Calculated properties

Substitutional chlorine on the selenium site in ordered Mg<sub>0.125</sub>Zn<sub>0.875</sub>Se (#216) (ordered alloy, 16e Wyckoff site, Zn3Mg1 coordination, average bond length 2.47 Å, chemical potentials of the pure elements) was studied in rev-vdW-DF2 with HSE06 band edges (remark: not checked against measurements), where its formation energy with Fermi level in mid gap equals -0.50 eV and its most stable charge with Fermi level in mid gap equals 1 e. Substitutional titanium on the lanthanum site in hexagonal lanthanum sesquioxide (overall spin moment 1 μB when the defect charge is +2, 0 μB when it is +1) was studied in HSE (remark: the host also self-traps holes; such energies were too low in their lab check), where its vertical photoionization energy (hole release from charge +2) equals 1.72 eV. Within HSE, substitutional boron on the silicon site complexed with carbon on the silicon site in 4H-carborundum (#186) (charge-state-specific ground-state geometry) (remark: the pair may not be bound; its two charges lie on unlike sites or axes; not checked against measurements) is found to have a transition level above the valence band top at a hydrostatic volume change of -1.5% (0/-1) of 0.799 eV, a transition level above the valence band top at a hydrostatic volume change of +1.5% (0/-1) of 0.915 eV, a transition level above the valence band top at -2% biaxial strain in the (001) plane (0/-1) of 0.583 eV, a transition level above the valence band top at +2% biaxial strain in the (001) plane (0/-1) of 1.004 eV, a transition level above the valence band top at -1% strain under uniaxial stress along [100] in the most favourable orientation (0/-1) of 0.797 eV and a transition level above the valence band top at +1% strain under uniaxial stress along [100] in the most favourable orientation (0/-1) of 0.918 eV. 3C-SiC:B (F-43m, 1.56% of Si sites, [B] = 7.6×10²⁰ cm⁻³) (neutral dopants in a periodic supercell, undoped r2SCAN lattice parameters, without SOC) was studied in HSE06 on r2SCAN geometries (remark: not checked against measurements), where its number of free holes per dopant equals 1 and its calculated band gap of the undoped host equals 2.223 eV. Within HSE, substitutional carbon on the aluminum site in alpha-aluminum(III) oxide (net magnetization 0 μB (q = -1), 1 μB (q = -2), metastable geometry for q = -1) (remark: it has rearranged away from the named sites; one charge is never the lowest (negative U); such values missed their lab check) is found to have a relaxation energy (charge -1, from the geometry of charge -2) of 2.67 eV and a relaxation energy (charge -2, from the geometry of charge -1) of 2.17 eV. Within RPBE ΔSCF on r2SCAN+rVV10 geometries, a surface Mo atom (bonded to 10 Mo, and to I of the adsorbate; level with the adsorbate-free surface's top heavy atom; one of 6 alike) beside intact adsorbed TiI4 on adsorbate-free Mo(110) (surface coverage 0.89 nm⁻²) (remark: its lab check passed, but had no case like this; partly dissociated, with a bond stretched by over 18%; at best metastable, as a reacted form is lower) is found to have a core-level Mo 3d5/2 binding energy (from the Fermi level, calibrated to one measured line) of 227.65 eV and a core-level Mo 3d5/2 binding-energy shift (relative to the substrate's own line) of -0.25 eV. Within harmonic transition-state theory on optB88-vdW//rev-vdW-DF2, Co(tmeda)Cl<sub>2</sub>* + SiCl<sub>3</sub>* -> Co(tmeda)Cl* + SiCl<sub>4</sub>* on the Co/Si-terminated (110) surface of CoSi<sub>2</sub> (tmeda: tetramethylethylenediamine) (remark: the same calculation in rev-vdW-DF2 missed its lab check on barriers; a lower minimum lies just before the saddle; only an estimate, as no saddle converged; further bonds break past the saddle) is found to have a log10 of the forward rate constant in s⁻¹ (200 °C, per site at unit coverages) of 10.0, a log10 of the forward rate constant in s⁻¹ (300 °C, per site at unit coverages) of 10.6 and a log10 of the forward rate constant in s⁻¹ (400 °C, per site at unit coverages) of 11.1. Within PBEsol ΔSCF on HSE06 geometries, an N atom (bonded to 3 Si at 1.76 to 1.77 Å; 3.4 Å from the defect's centre; 0.7 Å into the amorphous Si3N4 from the interface) at an N vacancy (charge 0; spin moment 1 μB; 1.2 Å into the amorphous Si3N4 from the interface) in a stack of Si(111)–Si<sub>3</sub>N<sub>4</sub> interface (remark: atoms' shifts narrowly missed their lab check; one small model of the interface) is found to have an initial-state part of the N 1s shift (relative to the mean line inside the amorphous Si3N4 without the defect) of 0.36 eV and a final-state (screening) part of the N 1s shift (relative to the mean line inside the amorphous Si3N4 without the defect) of -0.78 eV. Within ωB97X-D3(BJ), the saddle point for the gas-phase RuF5 + HCOOH → Ru(HCOO)F4 + HF protonolysis reaction (on the quartet potential energy surface) is found to have a Ru-F distance (breaking bond) of 2.49 Å, a Ru-F Mayer bond order (breaking bond) of 0.22, a H-O distance (breaking bond) of 1.80 Å, a H-O Mayer bond order (breaking bond) of 0.02, a Ru-O distance (forming bond) of 2.02 Å and a Ru-O Mayer bond order (forming bond) of 0.99. Within ωB97M-V/C-PCM//B3LYP-D4, the HF-driven aqueous cleavage of the Si-N bond in the Si-rich SiN_x model cluster Si(SiH<sub>3</sub>)<sub>3</sub>-NHSiH<sub>3</sub> (3 extra explicit H2O, [etchant] = 1 M, associative pathway) (remark: this method missed its lab check) is found to have a Gibbs energy of the reactant complex relative to the separated reactants (25 °C) of 33.9 kJ/mol, a Gibbs energy of the first transition state relative to the separated reactants (Si-F forms, 25 °C) of 61.5 kJ/mol, a Gibbs energy of the intermediate relative to the separated reactants (adduct, 25 °C) of 6.3 kJ/mol and a Gibbs energy of the product complex relative to the separated reactants (25 °C) of -6.1 kJ/mol. Within rev-vdW-DF2, H substituting for one Mo atom at a depth of 2.4 Å in Si-terminated hexagonal MoSi<sub>2</sub>(10-11) (side-of-vacancy site for H, vacancy formation energy included) (remark: this method missed its lab check on pure metals) is found to have a substitution energy (H taken from gaseous ½ H2, Mo returned to solid Mo) of 2.95 eV and a segregation energy (from the like site 4.6 Å deep, negative if this site is favored) of -0.49 eV. Substitutional lead on the germanium site in ordered GeSe<sub>0.25</sub>S<sub>0.75</sub> (#2) (chemically ordered alloy, 2i site, 3 S neighbors, mean bond length 2.44 Å) was studied in HSE, where its distance from the Pb atom to its nearest neighbour, S (charge 0) equals 2.74 Å and its displacement of the Pb atom from the lattice site (charge 0) equals 0.24 Å. the rupture of the Si–N linkage of Si(NHSiH<sub>3</sub>)<sub>3</sub>–NH<sub>2</sub> (a molecular model of silicon nitride) by H<sub>3</sub>PO<sub>4</sub> and H<sub>3</sub>O⁺ acting together in water (3 additional explicit water molecules, 1 M preassociated etchant, associative pathway) was studied in LC-ωPBE-D3(BJ)/SMD//B3LYP-D4 (remark: this method missed its lab check), where its Gibbs energy of the product complex relative to the separated reactants (25 °C) equals -90.7 kJ/mol. Within rev-vdW-DF2, the band of the skeletal bend at CH bonded to two C and Ir (mixed with the antisymmetric Ir-C stretch of CH bonded to two C and Ir; the 3rd highest in wavenumber of 4 such; one mode per cell) at the reacting site after the step RuCp2 → Ru(C5H5)* + C5H5* on adsorbate-free Ir(111) (1.0 nm² surface cell) (remark: not checked against measurements; the product may have lower forms) is found to have an infrared intensity (per cell, field normal to the surface) of 0.0 km/mol. Within r2SCAN+rVV10//rev-vdW-DF2, the reaction NH3* → NH2* + H* on Ru(10-15) precovered with 2.4 Me-amd per nm² (1.69 nm² cell, Me-amd: N,N'-dimethylacetamidinate) (remark: the same calculation in rev-vdW-DF2 missed its lab check on clean surfaces' barriers; the clean surface's cell may differ in width) is found to have an energy of the transition state less that on the clean surface, both relative to the gas of 0.75 eV. Within r2SCAN on HSE06 geometries, Ta on Hf's site in HfO2 (Pca21) (charge 0, spin 1/2, about C1 symmetry, nucleus: O with 2 Hf at 2.04 to 2.15 Å and 1 Ta at 2.10 Å, 2.1 Å from the atom with the most spin) (remark: the electron may be partly the host's own; in a test radical the isotropic part was over 25% off the all-electron value) is found to have an isotropic ¹⁷O hyperfine coupling a of 0.43 MHz and an axial ¹⁷O hyperfine coupling b (A∥ = a + 2b) of -1.87 MHz. An O atom (bonded to 4 In; 1.95 Å from the defect) at interstitial H (charge +1; as a hydroxyl; nearest metals In at 2.6 Å, In at 2.8 Å, In at 2.9 Å, In at 2.9 Å and In at 3.1 Å) in indium zinc oxide (amorphous, 5 In per 1 Zn) was studied in LAK on r2SCAN geometries (remark: such values missed their lab check; a learned potential made the glass), where its quadrupole coupling C_Q of ¹⁷O equals 1.66 MHz. Within r²SCAN, zirconium(IV) oxide (#14) (shear along [00-1] on (110) with the remaining stresses relaxed, baddeleyite cell with a < b < c and β = 99°) (remark: not checked against measurements) is found to have an engineering shear strain at the peak stress of 11 %. Within rev-vdW-DF2//r2SCAN+rVV10, the reaction HCl(g) → HCl(surface, split or whole) on H-terminated Ge(111) (one H per top Ge atom) with 4.8 HCl per nm² adsorbed (1.25 nm² supercell) (remark: r2SCAN+rVV10 missed its lab check on metals; a rebuilt layer, which a real surface needn't reach) is found to have a mean reaction energy (from zero up to this coverage) of -0.24 eV and a mean reaction energy (from 3.2 per nm² up to this coverage) of -0.23 eV. Within LAK on r2SCAN geometries, a Zn atom (bonded to 4 O; 3.57 Å from the defect) at an O vacancy with one H 2.5 Å away (charge -1; as H on metal; the missing O was bonded to 1 Ga and 2 Zn; the metals nearest to the vacant site are Zn at 1.3 Å, Ga at 1.7 Å, Ga at 2.8 Å, Zn at 2.9 Å and Zn at 3.4 Å) in amorphous In-Ga-Zn-O (In:Ga:Zn = 1:3:6) (remark: such values missed their lab check; a learned potential made the glass; metals trap two of the electrons, and in HSE06 such forms are almost never as stable as charge +1) is found to have a quadrupole coupling C_Q of ⁶⁷Zn of -13.7 MHz. Within r²SCAN, a V_O–H complex near the SiO<sub>2</sub>/polar GaN interface (5.8 Å into amorphous SiO<sub>2</sub> from interface 1 (Ga face, (0001), of GaN)) (remark: one site in one model; the passivant doesn't stay bonded at the defect; the defect moves or rebonds away from this site; the same calculation in HSE06 missed its lab check) is found to have a transition level above valence band of GaN (+3/+1) of 1.35 eV. Within binary-encounter-Bethe (BEB) theory on G0W0 levels//ωB97X-D3(BJ), gaseous Ru(EtCp)Et (name: ethyl(ethylcyclopentadienyl)ruthenium) (remark: not checked against measurements) is found to have an electron-impact ionization rate coefficient (Maxwellian electrons, kT = 2 eV) of 2.5e-15 m³/s, an electron-impact ionization rate coefficient (Maxwellian electrons, kT = 3 eV) of 1.3e-14 m³/s, an electron-impact ionization rate coefficient (Maxwellian electrons, kT = 5 eV) of 6.2e-14 m³/s and an electron-impact ionization rate coefficient (Maxwellian electrons, kT = 10 eV) of 2.6e-13 m³/s. the Si<sub>2</sub>H<sub>6</sub>* → SiH<sub>3</sub>SiH<sub>2</sub>* + H* step on the (211) facet of Rh precovered with 1.7 hfac per nm² (1.78 nm² cell, hfac: hexafluoroacetylacetonate) was studied in RPBE//rev-vdW-DF2 (remark: the layer rearranges into a higher form than its reference, and a lower one may exist; an adsorbate has partly split; an adsorbed state may be short-lived; the layer has a lower arrangement that the search missed; the search may have missed a lower arrangement of the layer; the saddle is mainly another motion than the bond's breaking), where its reverse activation barrier from the separately adsorbed products equals 2.94 eV. The etch step F2(g) → F (on 1 O) + F (on 1 Ti) (F2 breaking its F-F bond) on bare anatase TiO2(101) (1.16 nm² cell) was studied in HSE06-D3(BJ)//r2SCAN+rVV10 (remark: not checked against measurements), where its activation barrier (from the adsorbed state) equals 0.10 eV, its transition-state energy (relative to the separated reactants) equals 0.01 eV, its reverse barrier equals 1.94 eV and its overall barrier (largest rise from any state to a later one) equals 0.10 eV. A freestanding (0001) thin film (t = 0.72 nm) of tantalum(III) nitride (#187) (thickness 5 atomic layers, two Ta-terminated surfaces, plus an ordered top-side F adlayer, areal density 6.7 at./nm²) was studied in r²SCAN (remark: magnetic here, unlike the bulk, perhaps spuriously; functionals differ widely on its moments; not relaxed again in its lowest spin state; another spin state competes), where its largest atomic magnetic moment equals 0.17 μB, its lowest atomic magnetic moment (negative if opposed to the largest) equals 0.00 μB and its net sum of the atomic magnetic moments (per 11-atom cell) equals 0.36 μB. An O atom (bonded to 3 Ga at 1.81 to 1.89 Å) in indium gallium oxide (amorphous, 1 In per 5 Ga) (melt-quench model no. 8, without defects) was studied in HSE06 on r2SCAN geometries (remark: such values missed their lab check; a learned potential made the glass), where its quadrupole coupling C_Q of ¹⁷O equals 5.09 MHz. Al(iPrNC(CH3)NiPr)Cl2 on Al-terminated NiAl(100) (iPr-amd: N,N'-diisopropylacetamidinate) was studied in detailed balance with unit sticking on rev-vdW-DF2 (remark: this method missed its lab check on binding energies), where its log10 of the desorption rate constant in s⁻¹ (200 °C) equals -7.1, its log10 of the desorption rate constant in s⁻¹ (300 °C) equals -2.2 and its log10 of the desorption rate constant in s⁻¹ (400 °C) equals 1.2. Vacancy-assisted indium migration in divanadium nitride (#162) (V-site substitutional–vacancy pair, vacancy also on the V site) was studied in PBEsol on r2SCAN geometries (remark: not checked against measurements; the host rearranges differently round the pair and the lone vacancy), where its solute-vacancy binding energy (positive if they attract) equals 0.87 eV. the reaction of H<sub>3</sub>PO<sub>4</sub> with Si(OH)F<sub>2</sub>–OSiH<sub>3</sub> (model compound for SiO<sub>2</sub>) that cleaves the Si–O linkage in aqueous solution (3 extra explicit H2O, [etchant] = 1 M, associative pathway) was studied in LC-ωPBE-D3(BJ)/SMD//B3LYP-D4 (remark: this method missed its lab check), where its Gibbs energy of the first intermediate relative to the separated reactants (adduct, 25 °C) equals 19.9 kJ/mol and its Gibbs energy of the product complex relative to the separated reactants (25 °C) equals 26.0 kJ/mol. Within ωB97M-V//r2SCAN+rVV10, the reaction N2H4(g) → N2H3* + H* (dissociative adsorption; N2H3 goes to the In atom and H to the N atom) at two bonded surface atoms (bare In and bare N) on clean (11-20) face of InN (1.40 nm² supercell) (remark: r2SCAN+rVV10 missed its lab check on barriers; a higher saddle may lie on the way) is found to have an activation barrier (largest rise from a minimum to a saddle) of 1.15 eV, a transition-state energy (relative to the separated reactants) of -0.87 eV and a reverse barrier (from an intermediate) of 0.79 eV. Within HSE, a single Si vacancy in the near-interface region of Si<sub>4</sub>O<sub>5</sub>N<sub>2</sub> on (001)-oriented Si (3.4 Å deep on the Si side of interface 1, 4 Si bonds at the site) (remark: one site in one model; a nearby site is lower; a lower state of another sort isn't counted; a broken-symmetry spin state; this method missed its lab check) is found to have a vertical level above valence band of Si (charge 0 to -1) of 1.02 eV, a relaxation energy after the vertical transition (charge 0 to -1) of 0.29 eV, a vertical level above valence band of Si (charge -1 to 0) of 0.46 eV, a relaxation energy after the vertical transition (charge -1 to 0) of 0.27 eV and a mass-weighted displacement ΔQ between the charge states (0/-1) of 2.4 amu^½ Å. La on Zr's site next to Y on Zr's site in ZrSiO4 (I41/amd) (charge 0, spin 1, about C1 symmetry, nucleus: La with 8 O at 2.30 to 2.48 Å, part of the defect, 4.85 Å from the atom with the most spin) was studied in HSE (remark: the defect's images may have set the spin's place; the isotropic part lacks core polarization), where its principal ¹³⁹La hyperfine value (smallest in size) equals 2.27 MHz, its principal ¹³⁹La hyperfine value (middle in size) equals 15.2 MHz and its principal ¹³⁹La hyperfine value (largest in size) equals 51.1 MHz.